- Sc5Sn3 on InAlP2(110): DFT-r2SCAN specific interface energy γ$_i$ -0.76 J m⁻²
- cubic RuSi (100) deposited on hexagonal GaN (10$\bar{1}$0): r2SCAN+rVV10 W$_{sep}$ 1.97 J m⁻², shortest interatomic distance across the interface 1.85 Å, dipole potential step across the interface -0.07 eV
- V2C on CdS(0001): DFT-r2SCAN specific interface energy γ$_i$ 0.50 J m⁻²
- P63/m AcCl3(11-20) on P-4m2 CdZnTe2(100) [zincblende (110)]: r2SCAN+rVV10 W$_{sep}$ 0.24 J m⁻², shortest interatomic distance across the interface 3.10 Å, dipole potential step across the interface -0.02 eV